Calculated properties

- Li₃MoO₄ (P1̄), start: r²SCAN: GW (G₀W₀@r2SCAN) calculated energy band gap 2.39 eV
- Ba₃Al₂Ge₂ (Immm): DFT (r2SCAN) calculated energy band gap 0.00 eV
- MnZnGa (P6₃/mmc): DFT (r2SCAN) calculated energy band gap 0.00 eV
- C18H14O2N4 (C2/c): r2SCAN+D4 calculated energy band gap 3.03 eV
- LiMgSbO₄ (P4₁22): hybrid DFT (HSE06) calculated energy band gap 4.93 eV
- Ba₂AgO₂Cl (R3̄m): hybrid DFT (HSE06) calculated energy band gap 4.03 eV
- MgCuP (F4̄3m): DFT (r2SCAN) calculated energy band gap 0.44 eV
- BaSnS₂ (P2₁/c): hybrid DFT (HSE06) calculated energy band gap 2.25 eV; vs measured: band gap 2.4 eV (monoclinic)